DFT results

formula & system & functional & average Fermi velocity [×10⁵ m/s] \\
\hline
hexagonal close-packed Ru & r2SCAN structure & GGA-PBEsol & 7.31 \\